| Crystal | Space group | System | Theory | Remark | Result |
|---|---|---|---|---|---|
| monoclinic HfO2 | P21/c | F on O's site next to a vacancy of O, in the lowest form on its migration path | DFT-r2SCAN | the pair may not be bound; a rival form or path lies close; not checked against measurements | relaxation volume in charge state +3 with the Fermi level at the valence band maximum -0.8 Å³; relaxation volume (charge state +3, electron reservoir at the CBM) 1.8 Å³ |
| Ru-site Cu in amorphous Ru₇₀Ta₃₀ | - | site-averaged | DFT-r2SCAN | not checked against measurements; a learned potential made the glass; sites were chosen for an easy hop of the host's atom | defect-pair binding energy with a neighbouring V_Ru (positive: attractive, negative: repulsive) 0.07 eV; barrier to jump into a neighbouring Ru vacancy 0.31 eV |
| Ca-doped tetragonal (P42/nmc) HfO₂ with Ca on 3.12% of cation sites and compensating vacancies on 1.56% of O sites | - | coherent with the (001) plane of the polar phase at 0% biaxial strain, in its own most stable orientation, one SQS supercell (Hf₃₁CaO₆₃) | r2SCAN+rVV10 | - | Bader charge of Ca (average) 1.58 e; Bader charge of Hf (average) 2.73 e; Bader charge of O (average) -1.37 e |
| clean Ru(0001) surface | - | reaction Ru(chd)(CO)3 → Ru(chd)(CO)2* + CO* (Ru(chd)(CO)3 = tricarbonyl(1,3-cyclohexadiene)ruthenium) at a full inhibitor layer of ethanol (bound by EtOH → C2H5O* + ½ H2; 5.7 per nm²), less one molecule per cell,, lateral cell area 1.57 nm², under 10 Pa of gas | transition-state theory on optB88-vdW//r2SCAN+rVV10 | not checked against measurements; from a constrained structure, not a true saddle; the inhibitors move aside, over an unknown barrier; the rate leaves out the wait in a deeper state, so may be far too fast; the top may be a constrained point on the way into the layer; with estimated vibrations | log10 of the net rate per site in s⁻¹ at 150 °C, ignoring competing reactions -8.2; log10 of the net rate per site in s⁻¹ at 250 °C, ignoring competing reactions -7.3; log10 of the net rate per site in s⁻¹ at 350 °C, ignoring competing reactions -6.7 |
| amorphous SiO2 with 4.1 OH per nm² | - | reaction O-H* + MoCl5 → O-MoCl4* + HCl at a full inhibitor layer of butyl(dimethylamino)dimethylsilane (bound by SiMe2(nBu)(NMe2) + H* → SiC6H15* + C2H7N; 2.1 per nm²), 1.45 nm² cell, gas at 10 Pa | transition-state theory on r2SCAN+rVV10 | not checked against measurements; from a constrained structure, not a true saddle; one patch of a glass that a learned potential made; the slab has a lower form; with estimated vibrations | log10 of the net rate per site in s⁻¹ at 250 °C, ignoring competing reactions -5.6; log10 of the net rate per site in s⁻¹ at 400 °C, ignoring competing reactions -4.5; log10 of the net rate per site in s⁻¹ at 550 °C, ignoring competing reactions -3.7 |
| In-Ga-Zn oxide (amorphous, 1:1:2 metal atomic ratio) | - | O atom (bonded to 2 In and 2 Zn at 1.96 to 2.29 Å), pristine structure from quench run 5 | r2SCAN with semicore states | such values missed their lab check; a learned potential made the glass | ¹⁷O C_Q 1.34 MHz |
| elementary step O₃* + * → O₂* + O* on Rh(111) | - | - | harmonic transition-state theory on RPBE//rev-vdW-DF2 | it probably has a faster way to split; no saddle, as the path falls straight to the products; a reactant or product has no intact minimum | 300 °C reverse rate constant per site at unit coverages, log10(k/s⁻¹) -7.5 |
| α-Al₂O₃ | - | C dopant on an Al site, charge 0, spin 1/2, about C3 symmetry, nucleus: Al with 6 O at 1.76 to 2.19 Å, 2.95 Å from the atom with the most spin, mean of 3 alike | PBEsol on HSE06 geometries | the sign means little, as η is near 1 | ²⁷Al C_Q -7.89 MHz |
| pair of neutral Si and Cu atoms in vacuum | - | lowest-lying state found, rV(r)/(Z_1Z_2) in atomic units | scalar-relativistic r2SCAN | not checked against measurements | φ(r = 1.1 Å) 0.00618; φ(r = 1.2 Å) 0.00417; φ(r = 1.3 Å) 0.00274; φ(r = 1.4 Å) 0.00170; φ(r = 1.5 Å) 0.000927; φ(r = 1.6 Å) 0.000312 |
| a-ZrO₂ on a-Al₂O₃ | - | O atom (bonded to 4 Al at 1.80 to 2.04 Å; 4.4 Å from the defect's centre; 4.1 Å into the amorphous Al2O3 from the interface) at an O vacancy (charge +2; 3.1 Å into the amorphous Al2O3 from the interface) in a stack | PBEsol ΔSCF on HSE06 geometries | atoms' shifts narrowly missed their lab check; one small model of the interface; includes a wider rearrangement of the stack; atoms move off their sites; the defect has rebonded away from its first site; includes this model's interface dipole; not converged with the cell's size | O 1s BE shift (reference: mean peak position inside the amorphous ZrO₂, defect absent) 2.10 eV; ΔE_init(O 1s) relative to the mean binding energy inside defect-free a-ZrO₂ 1.00 eV |
| gas-phase dissociation Ir(dmae)2⁺ → Ir(dmae) + dmae⁺ (rearranged) | - | dmae: 2-dimethylaminoethoxo | ωB97M-V//ωB97X-D3(BJ) | not checked against measurements | E_diss at 0 K 4.89 eV |
| low-density amorphous InGaZnO₄ (mass density 5.53 g/cm³) containing an F_i defect | - | electron chemical potential at the CBM, ½F₂ as the reservoir | HISS | a learned potential made the glass; not checked against measurements | σ(E_f) over sites, q = -1 0.38 eV |
| gaseous Ru(MeCp)2 | - | - | PBE0-D3(BJ) | - | shortest Ru-C distance, centre to ligand 2.168 angstrom; max. Ru-C bond length (central atom to ligand) 2.176 angstrom; central Ru atomic charge from intrinsic atomic orbitals 0.57 e; QTAIM atomic charge q(Ru) at the central atom 0.61 e |
| SiICH₃ on Si-terminated TaSi₂(10-12) | - | - | r2SCAN+rVV10//rev-vdW-DF2 | the same calculation in rev-vdW-DF2 missed its lab check; some starts fell apart, so it may be short-lived | formation energy with CH₄(g), SiH₄(g), HI(g) and H₂(g) as reference species -1.22 eV |
| Pt(111)/wz-Al₀.₆₇Sc₀.₃₃N(0001)/Pt(111) heterostructure under short-circuit conditions | - | 8 cation planes thick, ordered alloy with zigzag chains of the rarer cation, fcc Pt strained to fit the film, abrupt single-domain model, with 1/3 H added for each outermost cation at its top interface, polarized toward the top interface | RPBE on r2SCAN+rVV10 geometries | not checked against measurements | n-type Schottky barrier shift at the top interface with respect to the stoichiometric case -0.07 eV |
| clean Cu(111) surface | - | reaction C4H4N* + H2O → pyrrole + OH* at a full inhibitor layer of pyrrole (bound by pyrrole → C4H4N* + ½ H2; 4.0 per nm²), lateral cell area 1.48 nm², under 10 Pa of gas | transition-state theory on rev-vdW-DF2//r2SCAN+rVV10 | r2SCAN+rVV10 missed its lab check on layers' densities and losses | common logarithm of the rate coefficient for the reverse process (per second) at 250 °C 12.4; log10 of the reaction probability per surface collision at 250 °C -4.3 |